Computed values

Q: What does PBE give for Na₂CdSi in F4̄3m?
A: The cell length a is 6.967 Å, the crystallographic density Dx is 3.663 g/cm^3, the ⟨dNN⟩ is 3.017 Å and the shortest nearest-neighbor distance is 3.017 Å.

Task: estimate the PBE result for an In_Zn center in ZnCr₂S₄ in I4₁/amd (1 in every 4 substituted).
Answer: cell length a 7.139 Å, unit-cell parameter c 10.09 Å, mean dopant-site bond length (CN = 4) 2.487 Å and relative change in volume per atom 1.762 %

Q: What does r2SCAN give for Sb substituting for Si (site 4 of 5) in Ge7Si5 in P3m1 (1 in 15)?
A: The cell length a is 3.950 Å, the unit-cell parameter c is 19.50 Å, the mean dopant-site bond length (CN = 4) is 2.626 Å and the relative change in volume per atom is 1.928 %.

Q: What does r2SCAN give for a C_As center in GaAlAsSb in Pmm2 (1 in every 8 substituted)?
A: The cell length a is 4.121 Å, the lattice parameter b is 4.121 Å, the unit-cell parameter c is 5.862 Å, the mean dopant-site bond length (CN = 4) is 2.033 Å and the relative change in volume per atom is -3.907 %.

Q: What does PBE give for a Cu_Fe center in L12 Ni₃Fe (1 in every 8 substituted)?
A: The cell length a is 3.542 Å, the mean dopant-site bond length (CN = 12) is 2.522 Å and the relative change in volume per atom is -0.185 %.

Q: What does r2SCAN give for Zn substituting for Ga (site 2 of 2) in InGa2BP4 in Pmm2 (25% Zn)?
A: The cell length a is 3.671 Å, the lattice parameter b is 3.697 Å, the unit-cell parameter c is 11.16 Å, the mean dopant-site bond length (CN = 4) is 2.313 Å and the relative change in volume per atom is -0.893 %.

Task: estimate the PBE result for HfTaSi in Amm2.
Answer: cell length a 4.470 Å, lattice parameter b 3.525 Å, unit-cell parameter c 13.38 Å, crystallographic density Dx 12.21 g/cm^3, ⟨dNN⟩ 2.773 Å and shortest nearest-neighbor distance 2.693 Å

Task: estimate the PBE result for L12 PtCu₃.
Answer: cell length a 3.730 Å
Measurements on PtCu3 (Pm-3m) find a = 3.717 Å (cubic).